Computed values

r²SCAN+rVV10 run on amorphous SiO2 surface bearing 4.1 OH groups per nm², reaction [CH3O3S]* + MoCl5 → Cl* + [CH3O3S]MoCl4 at a full inhibitor layer of methanesulfonic acid (bound by MeSO3H + OH* → CH3SO3* + H2O; 3.4 per nm²), less one molecule per cell,, A = 1.45 nm² per cell (remark: not checked against measurements; a higher saddle may lie on the way; from a constrained structure, not a true saddle; one patch of a glass that a learned potential made; the slab has a lower form) finished: transition-state energy relative to the separated reactants = 0.39 eV, Ea from the adsorbed state = 1.35 eV